DFT results

PBEsol predicts that LuCoH3 (space group Cmcm) has a bulk elastic modulus of 126 GPa. HSE06 predicts that a Ba atom occupying a K lattice site (BaK) (site 2 of 3) in K5F4Cl (space group R-3m, no. 166) (1 in every 15 substituted) has a calculated occupied-unoccupied gap of 0.000 eV. MACE-MPA-0 (machine-learned potential) gives CuRb5O2Te (space group P4/mmm, no. 123) a V/N of 33.5 Å^3/atom. SCAN+rVV10 gives a Cu atom occupying a Si lattice site (CuSi) in cadmium silicon diphosphide (CdSiP2) (space group I-42d, no. 122) (1 in every 10 substituted) (remark: doubtful: the moment doesn't fit the electron count, so bands are partly filled on this k-mesh) a total magnetic moment per cell of 0.750 μ_B and a maximum spin magnetic moment on a single atom of 0.116 μ_B.